Computed values

Within DD-r2SCAN, the $\mathrm{Ge_{Ga}}$–$\mathrm{C_{O}}$ center in β-gallium(III) oxide (lowest-energy configuration for each charge state) (remark: not checked against measurements) is found to have a ΔV$_{rel}$ (q = +1, E$_{F}$ = E$_{V}$) of 4.0 Å³, a ΔV$_{rel}$ (q = +1, E$_{F}$ = E$_{C}$) of 11.2 Å³, a dE_f/dε_∥ ((001) biaxial strain, tension positive, charge state +1, E$_{F}$ = E$_{VBM}$) of -234 meV/% and a strain derivative of the defect formation energy under uniaxial tension along [100], charge state +1, Fermi level at the VBM of -104 meV/%. Interstitial vanadium (V, which isn't a vacancy) in zinc-blende GaP (F-43m) (in the lowest form on its migration path) was studied in HSE06 (remark: not checked against measurements), where its defect relaxation volume for q = 0 equals 8.1 Å³. The $\mathrm{Va_{Be}}$–$\mathrm{Mg_{Be}}$ center in bromellite (beryllium oxide) (in the lowest-energy configuration along its migration path) was studied in HSE06 (remark: a rival form or path lies close; not checked against measurements), where its ΔV$_{rel}$ (q = -2, E$_{F}$ = E$_{V}$) equals 14.0 Å³ and its ΔV$_{rel}$ (q = -2, E$_{F}$ = E$_{C}$) equals -2.0 Å³. W on Hf's site next to Y on Hf's site in HfZrO4 (Pc) (an ordered alloy, in its lowest form at each charge) was studied in r2SCAN (remark: not checked against measurements), where its ΔV$_{rel}$ (q = -1, E$_{F}$ = E$_{V}$) equals 5.2 Å³ and its ΔV$_{rel}$ (q = -1, E$_{F}$ = E$_{C}$) equals 3.1 Å³. Within r2SCAN, the $\mathrm{Mg_{Si}}$–$\mathrm{Hf_{Si}}$ center in beta-silicon nitride (lowest-energy configuration for each charge state) (remark: not checked against measurements) is found to have a ΔV$_{rel}$ (q = -1, E$_{F}$ = E$_{V}$) of 19.8 Å³ and a ΔV$_{rel}$ (q = -1, E$_{F}$ = E$_{C}$) of 17.5 Å³. Within DD-r2SCAN, the $\mathrm{N_{O}}$–$\mathrm{Ga_{Al}}$ center in theta-aluminum oxide (lowest-energy configuration for each charge state) (remark: not checked against measurements) is found to have a ΔV$_{rel}$ (q = -1, E$_{F}$ = E$_{V}$) of 5.8 Å³, a ΔV$_{rel}$ (q = -1, E$_{F}$ = E$_{C}$) of -1.4 Å³, a dE_f/dε_∥ ((001) biaxial strain, tension positive, charge state -1, E$_{F}$ = E$_{VBM}$) of -126 meV/% and a strain derivative of the defect formation energy under uniaxial tension along [100], charge state -1, Fermi level at the VBM of -40 meV/%. Within r2SCAN, the $\mathrm{N_{O}}$–$\mathrm{Al_{Ge}}$ center in alpha-quartz germania (P3$_{1}$21) (lowest-energy configuration for each charge state) (remark: the pair may not be bound; not checked against measurements) is found to have a ΔV$_{rel}$ (q = -1, E$_{F}$ = E$_{V}$) of 4.8 Å³ and a ΔV$_{rel}$ (q = -1, E$_{F}$ = E$_{C}$) of -1.9 Å³. Within HSE06, the $\mathrm{Fe_{B}}$ defect in cubic boron arsenide (F-43m) (lowest-energy configuration for each charge state) (remark: the spin is unsure; not checked against measurements) is found to have a defect relaxation volume for q = 0 of 15.7 Å³, a dE_f/dε for biaxial strain in the (001) plane, tension positive, q = 0 of -217 meV/% and a slope of defect formation energy vs. axial tensile strain, uniaxial stress in the [110] direction, q = 0 of -107 meV/%. Within DD-r2SCAN, Au on Si's site in α-quartz SiO2 (P3221) (in its lowest form at each charge) (remark: depends on the cell's size; not checked against measurements) is found to have a defect relaxation volume for q = 0 of 30.9 Å³. Within HSE06, the $\mathrm{B_{C}}$–$\mathrm{Al_{Si}}$ center in 4H-silicon carbide (lowest-energy configuration for each charge state) (remark: not checked against measurements) is found to have a ΔV$_{rel}$ (q = +4, E$_{F}$ = E$_{V}$) of 0.4 Å³, a ΔV$_{rel}$ (q = +4, E$_{F}$ = E$_{C}$) of 1.9 Å³, a dE_f/dε_∥ ((001) biaxial strain, tension positive, charge state +4, E$_{F}$ = E$_{VBM}$) of -137 meV/% and a strain derivative of the defect formation energy under uniaxial tension along [100], charge state +4, Fermi level at the VBM of -54 meV/%. The $\mathrm{Li_{i}}$–$\mathrm{Au_{Si}}$ center in diamond cubic silicon (Fd-3m) (lowest-energy configuration for each charge state) was studied in r2SCAN, where its ΔV$_{rel}$ (q = -1, E$_{F}$ = E$_{V}$) equals 8.6 Å³, its ΔV$_{rel}$ (q = -1, E$_{F}$ = E$_{C}$) equals 11.5 Å³, its minimum dE_f/dε over defect orientations for biaxial tensile strain in the (001) plane, q = -1, E$_{F}$ at the VBM equals -76 meV/%, its upper bound over defect orientations of the formation energy change per unit tensile biaxial strain in the (001) plane, charge -1, Fermi level at VBM equals -61 meV/%, its dE_f/dε for uniaxial stress ∥ [110] (ε > 0 in tension, q = -1, E$_{F}$ = E$_{VBM}$, min. over orientations) equals -62 meV/% and its strain coefficient of the formation energy (tension positive) for uniaxial loading along [110] with free lateral relaxation, most positive over orientations, charge -1, Fermi level at E$_{V}$ equals 4 meV/%. Sc on Y's site in cubic Y2O3 (Ia-3) (in its lowest form at each charge) was studied in DD-r2SCAN (remark: not checked against measurements), where its defect relaxation volume for q = 0 equals -7.9 Å³, its dE_f/dε for biaxial strain in the (001) plane, tension positive, q = 0 equals 77 meV/%, its dE_f/dε for uniaxial stress ∥ [110] (ε > 0 in tension, q = 0, min. over orientations) equals 23 meV/% and its dE_f/dε for uniaxial stress ∥ [110] (ε > 0 in tension, q = 0, max. over orientations) equals 40 meV/%.